amorphous InGaZnO4, Zn atom (bonded to 4 O; 3.60 Å from the defect) at interstitial H (charge +1; as a hydroxyl; nearest metals Ga at 2.5 Å, Zn at 2.5 Å, Zn at 2.5 Å, Zn at 2.6 Å and Ga at 3.0 Å)
functional: r²SCAN
remark: not checked against measurements; a learned potential made the glass; without the cell's charged background, about 0.2 eV higher per unit of positive charge; with the core hole its sign may differ
initial-state Zn 1s binding-energy shift (relative to its element's mean in the defect-free film): 0.08 eV
initial-state Zn 1s binding-energy shift (relative to the same atom without the defect): 0.03 eV